Computed values

| Compound | Case | Theory | Remark | Result |
|---|---|---|---|---|
| rutile-based superlattice of TiO₂ and HfO₂ layered parallel to the (001) plane | 3 and 3 cation planes in turn, stress-free, space group Pm, the ideal rutile cell's axes a ≤ b, single domain at 0 K and fixed strain | PBEsol | the same calculation in r2SCAN+rVV10 missed its lab check; functionals give different space groups; the cell is polar, so this may be a frozen ferroelectric's response; undoped rutile TiO2 comes out much too soft | average static dielectric constant 76.1; static dielectric constant perpendicular to the layers 69.6; static relative permittivity along the a axis 90.6; static dielectric constant along b 68.2; εc(0) 69.6 |
| polar orthorhombic (Pca21) ZrO2 with Ce on 6.25% of the cation sites | (001) film at -1% biaxial strain, one quasi-random Zr30Ce2O64 cell | r²SCAN | not checked against measurements | orientationally averaged static dielectric constant, clamped cell 26.2; static dielectric constant normal to the film at fixed strain 29.0; mean electronic dielectric constant 5.17; ε11^S (static, a = long axis) 22.2; clamped static relative permittivity along b 27.4; static k value along the polar c axis at fixed strain 29.0 |
| polar Pca2₁ phase of ZrO₂ with 6.25 cat.% Pb and compensating vacancies on 3.12% of O sites | σ = 0, single SQS configuration, Zr₃₀Pb₂O₆₂ | PBEsol | - | orientationally averaged static dielectric constant, clamped cell 27.4; ε11^S (static, a = long axis) 24.3; clamped static relative permittivity along b 28.3; static k value along the polar c axis at fixed strain 29.5 |
| Ti-substituted ZrO₂ with the tetragonal P42/nmc structure and an Ti cation fraction of 37.5% | σ = 0, single SQS configuration, Zr₂₀Ti₁₂O₆₄ | LDA | the same calculation in r2SCAN+rVV10 missed its lab check; the tetragonal cell is distorted, and is tetragonal only on average | orientationally averaged static dielectric constant, clamped cell 44.7; lowest principal static dielectric constant at constant strain 23.1; middle principal static relative permittivity at fixed strain 48.8; highest principal static relative permittivity at constant strain 62.1 |
| Ti-substituted ZrO₂ with the tetragonal P42/nmc structure and an Ti cation fraction of 12.5% | εxx = εyy = -2% referred to the polar phase's (001) plane, this phase's own lowest-energy orientation, one SQS realization, Zr₂₈Ti₄O₆₄ | PBEsol | the same calculation in r2SCAN+rVV10 missed its lab check | orientationally averaged static dielectric constant, clamped cell 51.0; static relative permittivity perpendicular to the film plane, strain held fixed, 4-fold axis lying in the plane 74.7; lowest principal static dielectric constant at constant strain 20.7; middle principal static relative permittivity at fixed strain 55.8; highest principal static relative permittivity at constant strain 76.4 |
| anatase TiO2 with 1 Sr for Ti and 2 F for O in 16 formula units | lowest arrangement found, stress-free, space group P-4m2, the ideal anatase cell's axes a ≤ b, single domain at 0 K and fixed strain | r2SCAN+rVV10 with PBEsol's Born charges and ε∞ | this method missed its lab check | average static dielectric constant 40.5; static relative permittivity along the a axis 48.2; static dielectric constant along b 48.2; εc(0) 25.1 |
| oxygen-deficient tetragonal HfO₂ (P42/nmc), 3.12% of O sites vacant with no charge compensation | in-plane lattice fixed to that of the (111)-oriented polar phase under 0% biaxial strain, own lowest-energy orientation, Hf₃₂O₆₂ supercell | PBEsol | the same calculation in r2SCAN+rVV10 missed its lab check; functionals disagree widely | orientationally averaged static dielectric constant, clamped cell 52.0; out-of-plane static dielectric constant (constant strain, fourfold axis ~55° from the surface normal) 48.5; lowest principal static dielectric constant at constant strain 19.6; middle principal static relative permittivity at fixed strain 63.6; highest principal static relative permittivity at constant strain 73.0 |
| tetragonal (P42/nmc) ZrO2 with Gd on 6.25% of the cation sites and compensating vacancies on 1.56% of the O sites | clamped to the polar phase's (111) plane at +2% biaxial strain, in its own lowest orientation, one quasi-random Zr30Gd2O63 cell | r²SCAN | the same calculation in r2SCAN+rVV10 missed its lab check; the tetragonal cell is distorted, and is tetragonal only on average; functionals disagree widely | orientationally averaged static dielectric constant, clamped cell 48.0; out-of-plane static dielectric constant (constant strain, fourfold axis ~55° from the surface normal) 29.1; lowest principal static dielectric constant at constant strain 21.0; middle principal static relative permittivity at fixed strain 34.4; highest principal static relative permittivity at constant strain 88.8 |
| Si-substituted HfO₂ with the tetragonal P42/nmc structure and an Si cation fraction of 6.25% | εxx = εyy = -2% referred to the polar phase's (001) plane, this phase's own lowest-energy orientation, one SQS realization, Hf₃₀Si₂O₆₄ | r²SCAN | the same calculation in r2SCAN+rVV10 missed its lab check; the tetragonal cell is distorted, and is tetragonal only on average | orientationally averaged static dielectric constant, clamped cell 24.5; out-of-plane static permittivity at constant strain, with the four-fold axis perpendicular to the film 19.2; lowest principal static dielectric constant at constant strain 18.6; middle principal static relative permittivity at fixed strain 21.1; highest principal static relative permittivity at constant strain 33.8 |
| N-doped monoclinic ZrO₂ (P21/c) with N on 3.12% of anion sites and charge-compensating vacancies on 1.56% of O sites | in-plane lattice fixed to that of the (001)-oriented polar phase under 0% biaxial strain, own lowest-energy orientation, Zr₃₂O₆₁N₂ supercell | r2SCAN+rVV10 | not checked against measurements | orientationally averaged static dielectric constant, clamped cell 19.7; ε⊥ at constant strain (long axis ∥ film normal, twofold axis in the film plane) 16.8; mean electronic dielectric constant 4.99; lowest principal static dielectric constant at constant strain 16.5; middle principal static relative permittivity at fixed strain 21.2; highest principal static relative permittivity at constant strain 21.4 |
| tetragonal (P42/nmc) ZrO₂:Ca with Ca at a cation-site fraction of 9.38% and compensating V_O at an O-site fraction of 4.69% | σ = 0, single SQS configuration, Zr₂₉Ca₃O₆₁ | PBEsol | the same calculation in r2SCAN+rVV10 missed its lab check; the tetragonal cell is distorted, and is tetragonal only on average | orientationally averaged static dielectric constant, clamped cell 36.9; lowest principal static dielectric constant at constant strain 29.0; middle principal static relative permittivity at fixed strain 36.4; highest principal static relative permittivity at constant strain 45.3 |
| lanthanum and tantalum co-doped HfO₂, monoclinic P21/c polymorph, 6.25% and 6.25% of cation sites respectively | εxx = εyy = +2% referred to the polar phase's (001) plane, this phase's own lowest-energy orientation, one SQS realization, Hf₂₈La₂Ta₂O₆₄ | r²SCAN | not checked against measurements | orientationally averaged static dielectric constant, clamped cell 20.1; out-of-plane static dielectric constant at constant strain, long and twofold axes lying in the film plane 23.3; mean electronic dielectric constant 4.59; lowest principal static dielectric constant at constant strain 16.1; middle principal static relative permittivity at fixed strain 20.0; highest principal static relative permittivity at constant strain 24.2 |
| polar Pca2₁ phase of Hf₀.₅Zr₀.₅O₂ with 12.5 cat.% Tb and compensating vacancies on 3.12% of O sites | σ = 0, single SQS configuration, Hf₁₄Zr₁₄Tb₄O₆₂ | HSE06 | - | orientationally averaged static dielectric constant, clamped cell 24.1; ε11^S (static, a = long axis) 20.3; clamped static relative permittivity along b 24.1; static k value along the polar c axis at fixed strain 28.0 |
| polar orthorhombic (Pca21) HfO₂ with Ce on 6.25% of the cation sites | (111)-oriented film at -2% biaxial strain, single Hf₃₀Ce₂O₆₄ special quasirandom structure | r2SCAN+rVV10 | not checked against measurements | orientationally averaged static dielectric constant, clamped cell 21.2; static dielectric constant normal to the film at fixed strain 22.6; mean electronic dielectric constant 4.89; ε11^S (static, a = long axis) 18.8; clamped static relative permittivity along b 22.5; static k value along the polar c axis at fixed strain 22.3 |
| Sc-substituted m-phase HfO₂ (P21/c) with a Sc cation fraction of 6.25% and a compensating O-vacancy fraction of 1.56% | εxx = εyy = -1% referred to the polar phase's (001) plane, this phase's own lowest-energy orientation, one SQS realization, Hf₃₀Sc₂O₆₃ | PBEsol | not checked against measurements | orientationally averaged static dielectric constant, clamped cell 17.5; ε⊥ at constant strain (long axis ∥ film normal, twofold axis in the film plane) 15.2; mean electronic dielectric constant 4.95; lowest principal static dielectric constant at constant strain 14.8; middle principal static relative permittivity at fixed strain 18.5; highest principal static relative permittivity at constant strain 19.3 |
| oxygen-deficient tetragonal Hf₀.₅Zr₀.₅O₂ (P42/nmc), 1.56% of O sites vacant with no charge compensation | εxx = εyy = +2% referred to the polar phase's (111) plane, this phase's own lowest-energy orientation, one SQS realization, Hf₁₆Zr₁₆O₆₃ | r²SCAN | the same calculation in r2SCAN+rVV10 missed its lab check; the tetragonal cell is distorted, and is tetragonal only on average | orientationally averaged static dielectric constant, clamped cell 40.1; out-of-plane static dielectric constant (constant strain, fourfold axis ~55° from the surface normal) 30.2; lowest principal static dielectric constant at constant strain 17.5; middle principal static relative permittivity at fixed strain 37.8; highest principal static relative permittivity at constant strain 65.1 |
| monoclinic (P21/c) ZrO2 with Cr on 6.25% of the cation sites and compensating vacancies on 1.56% of the O sites | stress-free, one quasi-random Zr30Cr2O63 cell | r2SCAN+rVV10 | - | orientationally averaged static dielectric constant, clamped cell 19.3; lowest principal static dielectric constant at constant strain 16.2; middle principal static relative permittivity at fixed strain 20.0; highest principal static relative permittivity at constant strain 21.8 |
| Al-substituted m-phase ZrO₂ (P21/c) with an Al cation fraction of 6.25% and a compensating O-vacancy fraction of 1.56% | εxx = εyy = +3% referred to the polar phase's (111) plane, this phase's own lowest-energy orientation, one SQS realization, Zr₃₀Al₂O₆₃ | r²SCAN | not checked against measurements | orientationally averaged static dielectric constant, clamped cell 21.2; ε⊥ at constant strain (long axis ≈55°, twofold axis ≈55° to the film normal, normal within the obtuse monoclinic angle) 20.4; mean electronic dielectric constant 4.84; lowest principal static dielectric constant at constant strain 17.4; middle principal static relative permittivity at fixed strain 21.4; highest principal static relative permittivity at constant strain 24.8 |
| P42/nmc tetragonal Hf₀.₅Zr₀.₅O₂ containing 12.5% aluminum and 6.25% tungsten on the metal sites | σ = 0, single SQS configuration, Hf₁₃Zr₁₃Al₄W₂O₆₄ | LDA | the same calculation in r2SCAN+rVV10 missed its lab check; the tetragonal cell is distorted, and is tetragonal only on average | orientationally averaged static dielectric constant, clamped cell 29.6; lowest principal static dielectric constant at constant strain 19.9; middle principal static relative permittivity at fixed strain 29.6; highest principal static relative permittivity at constant strain 39.3 |
| polar orthorhombic (Pca21) ZrO₂ with Ce on 18.8% of the cation sites | σ = 0, single SQS configuration, Zr₂₆Ce₆O₆₄ | r2SCAN+rVV10 | - | orientationally averaged static dielectric constant, clamped cell 30.8; ε11^S (static, a = long axis) 24.1; clamped static relative permittivity along b 30.1; static k value along the polar c axis at fixed strain 38.2 |
| monoclinic (P21/c) ZrO2 with Ga on 6.25% of the cation sites and compensating vacancies on 1.56% of the O sites | clamped to the polar phase's (001) plane at -2% biaxial strain, in its own lowest orientation, one quasi-random Zr30Ga2O63 cell | r²SCAN | not checked against measurements | orientationally averaged static dielectric constant, clamped cell 19.5; ε⊥ at constant strain (long axis ∥ film normal, twofold axis in the film plane) 16.9; mean electronic dielectric constant 4.81; lowest principal static dielectric constant at constant strain 16.3; middle principal static relative permittivity at fixed strain 20.7; highest principal static relative permittivity at constant strain 21.5 |
| polar orthorhombic (Pca21) HfO₂ with Lu on 12.5% of the cation sites and Nb on 12.5% of the cation sites | σ = 0, single SQS configuration, Hf₂₄Lu₄Nb₄O₆₄ | PBEsol | - | orientationally averaged static dielectric constant, clamped cell 24.4; ε11^S (static, a = long axis) 21.8; clamped static relative permittivity along b 27.1; static k value along the polar c axis at fixed strain 24.2 |
| monoclinic (P21/c) HfO2 | clamped to the polar phase's (001) plane at +2% biaxial strain, in its own lowest orientation | r2SCAN+rVV10 | not checked against measurements | orientationally averaged static dielectric constant, clamped cell 17.2; out-of-plane static dielectric constant at constant strain, long and twofold axes lying in the film plane 19.7; mean electronic dielectric constant 4.56; lowest principal static dielectric constant at constant strain 14.4; middle principal static relative permittivity at fixed strain 17.5; highest principal static relative permittivity at constant strain 19.8 |
| polar Pca2₁ phase of Hf₀.₅Zr₀.₅O₂ with 18.8 cat.% Sm and compensating vacancies on 4.69% of O sites | σ = 0, single SQS configuration, Hf₁₃Zr₁₃Sm₆O₆₁ | PBEsol | the polar phase is strongly distorted; a more distorted form of the stress-free polar phase is lower | orientationally averaged static dielectric constant, clamped cell 27.2; ε11^S (static, a = long axis) 22.6; clamped static relative permittivity along b 26.4; static k value along the polar c axis at fixed strain 32.8 |